Computed values

[PBEsol] ScCuF6 in R-3m: average volume per atom = 10.2 Å^3/atom
[PET-OMat-S (machine-learned potential)] Ge3P4 in P-43m: shear modulus (VRH average) = 39.77 GPa, Hill Young's modulus EH = 94.48 GPa, single-crystal elastic constant C11 = 86.11 GPa, single-crystal elastic constant C12 = 32.59 GPa, single-crystal elastic constant C44 = 51.88 GPa, isotropic Poisson ratio (VRH) = 0.188